Computed values

DFT-PBEsol run on Na5InGe2 (space group P21/m, no. 11), uniaxial strain ε = -0.8% along [100] finished: lattice constant a = 5.712 angstrom, b-axis length = 9.309 angstrom, unit-cell edge length c = 8.309 angstrom, density = 2.837 g/cm3, average nearest-neighbor distance = 2.866 angstrom, shortest In nearest-neighbour distance = 2.522 angstrom
DFT-PBEsol run on Zr2Te3 (space group R-3, no. 148) finished: lattice constant a = 6.825 angstrom, unit-cell edge length c = 20.13 angstrom, density = 6.936 g/cm3, average nearest-neighbor distance = 2.867 angstrom, shortest Te nearest-neighbour distance = 2.852 angstrom, maximum first-shell bond length around tellurium = 2.921 angstrom
DFT-PBEsol run on TiTaW (space group Imma), -1.2% uniaxial strain along [001] finished: lattice constant a = 5.167 angstrom, b-axis length = 5.293 angstrom, unit-cell edge length c = 7.275 angstrom, density = 13.78 g/cm3, average nearest-neighbor distance = 2.731 angstrom, shortest Ta nearest-neighbour distance = 3.016 angstrom
DFT-PBE run on silver bismuth sulphide (space group R-3m, no. 166) finished: lattice constant a = 4.047 angstrom, unit-cell edge length c = 19.08 angstrom, density = 7.011 g/cm3, average nearest-neighbor distance = 2.811 angstrom; vs lab value: a = 4.07, c = 19.06 Å (β, matildite); AgBiS2 (matildite, P-3m1): density 6.9 g/cm³
DFT-PBEsol run on Fe2RhCo (space group Cmmm, no. 65), +1% isotropic strain within the (100) plane finished: lattice constant a = 5.660 angstrom, b-axis length = 11.78 angstrom, unit-cell edge length c = 2.895 angstrom, density = 9.416 g/cm3, average nearest-neighbor distance = 2.474 angstrom, shortest Rh nearest-neighbour distance = 2.534 angstrom
DFT-PBEsol run on CsKCl2 (space group R-3m, no. 166) finished: lattice constant a = 4.626 angstrom, unit-cell edge length c = 22.97 angstrom, density = 2.842 g/cm3, average nearest-neighbor distance = 3.232 angstrom, shortest K nearest-neighbour distance = 3.174 angstrom, maximum first-shell bond length around potassium = 3.174 angstrom
DFT-PBE run on dinickel germanide (space group P63/mmc, no. 194) finished: lattice constant a = 4.030 angstrom, unit-cell edge length c = 5.099 angstrom, density = 8.799 g/cm3, average nearest-neighbor distance = 2.401 angstrom; vs lab value: a = 3.95, c = 5.04 Å (NiAs type)
DFT-PBE run on HfNbTi2Si4 (space group Pmm2, no. 25), at a pressure of 12 GPa finished: lattice constant a = 3.588 angstrom, b-axis length = 7.525 angstrom, unit-cell edge length c = 4.302 angstrom, density = 6.854 g/cm3, average nearest-neighbor distance = 2.588 angstrom, shortest Ti nearest-neighbour distance = 2.578 angstrom
DFT-PBEsol run on Al3In (space group I4/mmm, no. 139), -1% isotropic strain within the (001) plane finished: lattice constant a = 4.189 angstrom
DFT-PBE run on Pr8CoGa3 (space group P63mc, no. 186) finished: lattice constant a = 10.55 angstrom, unit-cell edge length c = 7.111 angstrom; vs lab value: a = 10.489, c = 6.91 Å (Pr8CoGa3 type)
DFT-PBEsol run on ZnBiF6 (space group R-3, no. 148) finished: lattice constant a = 5.589 angstrom, unit-cell edge length c = 14.35 angstrom, density = 4.986 g/cm3, average nearest-neighbor distance = 2.012 angstrom, shortest F nearest-neighbour distance = 1.993 angstrom, maximum first-shell bond length around fluorine = 2.152 angstrom
DFT-PBEsol run on Sn4S2TeSe (space group Pm, no. 6), at a pressure of 6 GPa finished: lattice constant a = 4.235 angstrom, b-axis length = 4.036 angstrom, unit-cell edge length c = 10.95 angstrom, density = 6.616 g/cm3, average nearest-neighbor distance = 2.656 angstrom, shortest Se nearest-neighbour distance = 2.718 angstrom